Computed values

Formula & Symmetry & System & Theory & Remark & Result \\
\hline
H$_{4}$KPt$_{2}$Rb$_{3}$ & P$\bar{4}$m2 & uniaxial strain ε = -2.4% along [100] & DFT (PBEsol) & - & static permittivity 7.1 \\
SrCu3Ag2 & P6/mmm & - & r2SCAN meta-GGA & doubtful & density of states within about 0.2 eV of the Fermi level 0.418 states/eV per atom \\
Cd2Zn2S3Te & R3m & - & r2SCAN meta-GGA & doubtful: the gap is so narrow that the bands may be crossed or inverted & calculated band gap 0.08 eV \\
Al$_{4}$Cu$_{2}$Rh & Cmmm & - & PET-OMAD-S (machine-learned potential) & - & shear modulus (Hill average) 74.86 GPa; Young's modulus (Hill average) 187.4 GPa; Poisson's ratio (Hill average) 0.252; longitudinal speed of sound in a polycrystal 6.312 km/s; transverse speed of sound in a polycrystal 3.635 km/s; elastic Debye temperature 496.9 K \\
Mg3MoP4 & Pmn21 & +1% uniaxial strain along [100] & r2SCAN meta-GGA & - & calculated smallest direct gap 1.155 eV \\
Ag$_{2}$Cu$_{2}$Ti$_{3}$Zr & I4mm & - & EAM (force field) & doubtful: it relaxed to a cell whose proportions differ from the given one's by over 8% & shear modulus (Hill average) 30.23 GPa; Young's modulus (Hill average) 82.55 GPa; highest zone-centre vibration of the computed cell 259.3 cm⁻¹; energy of mixing from Ti2AgCu and Zr2AgCu in the P4mm structure -14.11 meV/atom; Poisson's ratio (Hill average) 0.365; longitudinal speed of sound in a polycrystal 4.473 km/s \\
AsNi$_{5}$Si & P4/mmm & - & AM05 & doubtful: it includes the strain energy of another functional's geometry & energy of formation -0.36 eV/atom \\
AlFK$_{2}$O$_{2}$ & P$\bar{3}$m1 & - & DFT-LDA & - & hole mass (harmonic mean over directions) 4.259 m_e \\
AlAsIn$_{2}$P$_{2}$ & I$\bar{4}$m2 & - & DFT (PBEsol) & - & volume 24.4 Å³/atom \\
AlCa$_{2}$Sr & P4mm & - & HSE06 hybrid DFT & - & calculated band gap 0.00 eV \\
Cs$_{2}$NaNbSe$_{4}$ & I$\bar{4}$2m & - & AM05 & - & lowest optical phonon at the zone centre (negative if imaginary) 27.51 cm⁻¹ \\
C$_{2}$GaNb$_{4}$P & P$\bar{6}$m2 & - & SCAN & - & density of states within about 0.2 eV of the Fermi level 0.363 states/eV per atom \\